When BaHfGe2O7 (C2) is calculated with r²SCAN, the frequency of the highest polar LO mode is 872 1/cm.
We ran r²SCAN on barium tantalum oxide (BaTa₂O₆) (P4/mmm) (remark: has imaginary modes; without LO-TO splitting) and found that its ω_max(Γ) is 888 1/cm.
When VSb2O5 (Pnma) is calculated with r2SCAN+U, the cV(298 K) is 0.408 J/g·K.
When copper arsenide (Cu₂As) (P4/nmm) is calculated with r²SCAN, the % change in a per 1% change in cell volume is 0.40 and the percent c-axis strain at 1% volumetric strain is 0.19.
When Sr2EuCu2GaO7 (Ima2) (at 600 K) is calculated with r²SCAN, the 50% quantile of the κL-weighted phonon frequency distribution is 64 1/cm and the 90% quantile of the κL-weighted phonon frequency distribution is 340 1/cm.
We ran r²SCAN on Dy2SnS5 (Pbam) (at 600 K) and found that its 50% quantile of the κL-weighted phonon frequency distribution is 48 1/cm and its 90% quantile of the κL-weighted phonon frequency distribution is 147 1/cm.
When RbGa3(SeO3)2F6 (P63mc) is calculated with r²SCAN, the one-dimensional r.m.s. amplitude of vibration of rubidium atoms at 0 K is 0.067 Å, the one-dimensional r.m.s. amplitude of vibration of gallium atoms at 0 K is 0.039 Å, the one-dimensional r.m.s. amplitude of vibration of selenium atoms at 0 K is 0.039 Å, the one-dimensional r.m.s. amplitude of vibration of oxygen atoms at 0 K is 0.062 Å and the one-dimensional r.m.s. amplitude of vibration of fluorine atoms at 0 K is 0.063 Å.
When calcium bismuth oxide (Ca₄Bi₆O₁₃) (Amm2) is calculated with r²SCAN, the powder SHG coefficient is 2.89 pm/V, the max. d_SHG (all polarizations parallel) is 5.18 pm/V and the Miller's rule coefficient Δ is 0.046 pm/V.